With hybrid DFT (HSE06), we obtain for orthorhombic SnLaF₇ [Pmmn] a calculated band gap of 7.04 eV.

With DFT-PBE, we obtain for LiSrSb [Pnma] a calculated band gap of 0.72 eV.

Calculations on monoclinic yttrium fluoroselenide [P2₁/m] with r²SCANh yield a calculated band gap of 3.17 eV.

Calculations on monoclinic GaCsSe₂ [C2/c] with DFT (r2SCAN) yield a calculated band gap of 2.96 eV.

With DFT (r2SCAN), we obtain for La2Ni9Zn8 [R-3m] a calculated band gap of 0.00 eV.

Calculations on tetragonal tungsten(VI) oxide [P4/nmm] with DD-r²SCANH with spin-orbit coupling yield a calculated band gap of 2.08 eV. In experiments on WO3 (phase not stated), the band gap is 2.7 eV (indirect, approximate).

Calculations on orthorhombic sodium tetraiodoindate [F222] with DFT-PBE yield a calculated band gap of 2.64 eV.

Calculations on tetragonal BiBaO₂F [P4/nmm] with r²SCANh yield a calculated band gap of 1.81 eV.

Calculations on monoclinic thallium difluorophosphate [P2₁/m] with hybrid DFT (HSE06) yield a calculated band gap of 5.66 eV.

With an optimally tuned hybrid with spin-orbit coupling, we obtain for monoclinic hafnia [P2₁/c] a calculated band gap of 6.39 eV. Experiment gives it a band gap of 5.8 eV (monoclinic).

With DD-r²SCANH with spin-orbit coupling, we obtain for KLi2TaO4 [Ama2] a calculated band gap of 7.90 eV.

With DFT (r2SCAN), we obtain for YFeNi [Imma] a calculated band gap of 0.00 eV.

With r²SCAN+rVV10, we obtain for UPSe [P4/nmm] a calculated band gap of 0.00 eV.

With DFT (r2SCAN), we obtain for CuSi2P3 [Cmc21] (no spin) a calculated band gap of 0.94 eV.

With DFT (r2SCAN), we obtain for orthorhombic Ir₂RhW₂B₅ [Imm2] a calculated band gap of 0.00 eV.

With hybrid DFT (HSE06), we obtain for orthorhombic Pt₃CdO₆ [Cmmm] a calculated band gap of 1.25 eV.